{"formula": "HfTa2V3C6", "sg": "P4mm", "case": "neutral Ta vacancy (site 1 of 2), 48-atom cell, from the pure elements", "xc": "SG4", "remark": "doubtful: it includes the strain energy of another functional's geometry", "formation energy [eV]": 5.44}
{"formula": "Cd₂SnGeAs₄", "sg": "I4̄2m, no. 121", "case": "neutral Cd on the Sn site, pure-element reservoirs, 32-atom supercell", "xc": "PET-OMat-S (machine-learned potential)", "formation energy [eV]": 0.60}